Calculated properties

At the HSE06-D3(BJ)//r2SCAN+rVV10 level, the reaction O-H* + O-Ni(C5H5)* → (O)2Ni* + CpH (later ligand exchange; following O-H* + NiCp2 → O-Ni(C5H5)* + CpH; the grafted Ni is bonded to one O and one OH of the surface) on amorphous SiO₂ with 4.1×10¹⁴ OH/cm² (1.45 nm² cell) (remark: r2SCAN+rVV10 missed its lab check on barriers; a higher saddle may lie on the way; a lower path may exist; one patch of a glass that a learned potential made) shows an activation energy of 1.24 eV, a backward barrier from the adsorbed products of 0.54 eV and an overall activation energy, largest rise from any state to a later one, with desorption included of 1.93 eV.